DFT results

With r²SCAN+rVV10, we obtain for a free-standing (111) film of 4 cation layers cut from cubic (Fm-3m) ZrO2 (bare, held to its symmetry) (remark: not checked against measurements; keeps its phase only while its symmetry is held) a separation of cation layers 1 and 2 (layer 1 outermost, mean of the two faces) of 2.886 Å and a separation of cation layers 2 and 3 (layer 1 outermost, mean of the two faces) of 2.953 Å.